Simulation summary

| formula | system | method | remark | spin-orbit correction to the optical mass of the rigid-band host at equal hole concentration [%] |
|---|---|---|---|---|
| BN in the cubic F-43m structure with 1.56% of the B atoms replaced by Be (1.3×10²¹ cm⁻³) | neutral dopants in a periodic supercell, undoped r2SCAN lattice parameters | r2SCAN | the same calculation in HSE06 missed its lab check | 1 |